Calculated properties

Q: What does LAK on r2SCAN geometries give for an O atom (bonded to 2 Ga and 1 Zn at 1.83 to 2.05 Å) in InGaZnO₄ in a low-density amorphous state at 4.75 g/cm³ (defect-free, quenched sample 6) (remark: such values missed their lab check; a learned potential made the glass)?
A: The ¹⁷O quadrupole coupling constant (C_Q) is 4.70 MHz.